Computed values

## Ga2AlN2Sb (space group Cm)
GGA-PBE results
density of states N(E) averaged over approximately EF ± 0.4 eV: 0.159 states/eV per atom

## PtAu₄ (space group R3̄m)
rev-vdW-DF2 results
density of states N(E) averaged over approximately EF ± 0.4 eV: 0.369 states/eV per atom

## LiPtF₆ (space group R3̄), neutral platinum-on-lithium antisite defect (Pt_{Li}), 32-atom cell
GGA-PBE results
density of states N(E) averaged over approximately EF ± 0.4 eV: 0.548 states/eV per atom

## YRe2 (space group P63/mmc)
r²SCAN results
density of states N(E) averaged over approximately EF ± 0.4 eV: 0.685 states/eV per atom

## ZrAl₃ (zirconium trialuminide) (space group C2/m), neutral boron interstitial (Bᵢ), 32-atom cell
GGA-PBE results
density of states N(E) averaged over approximately EF ± 0.4 eV: 0.315 states/eV per atom

## Cu3Ge (space group P-6m2), In substituting for Ge, 1 in 9
GGA-PBEsol results
density of states N(E) averaged over approximately EF ± 0.4 eV: 0.332 states/eV per atom

## B2 rhodium aluminide (space group Pm3̄m), nickel replacing rhodium (Ni_{Rh}), 1 in 16
r2SCAN+SOC results
density of states N(E) averaged over approximately EF ± 0.4 eV: 0.332 states/eV per atom

## CoNiSi₄ (space group P4/mmm), neutral nickel vacancy (V_{Ni}), 24-atom cell
r²SCAN results
density of states N(E) averaged over approximately EF ± 0.4 eV: 0.217 states/eV per atom

## Cr₃TaCN₃ (space group P3m1), silicon replacing carbon (Si_{C}), 1 in 4
GGA-PBEsol results
density of states N(E) averaged over approximately EF ± 0.4 eV: 0.496 states/eV per atom

## HfW₂MoN₄ (space group Pm)
r²SCAN results
density of states N(E) averaged over approximately EF ± 0.4 eV: 0.397 states/eV per atom
E_mix (ref. W₃MoN₄ and Hf₃MoN₄, both Pmn21): -100.7 meV per atom

## CrTaC₂ (space group P6̄)
r2SCAN+rVV10 results
density of states N(E) averaged over approximately EF ± 0.4 eV: 0.414 states/eV per atom

## MoVTe₄ (space group P6̄m2), neutral vanadium-on-tellurium antisite defect (next to 3 Mo), 24-atom cell
rev-vdW-DF2 results
density of states N(E) averaged over approximately EF ± 0.4 eV: 0.483 states/eV per atom
spin polarisation in the vicinity of the Fermi level: -11.63 %
total magnetic moment per cell: 3.186 μ_B
largest local spin magnetic moment μ_spin: 0.801 μ_B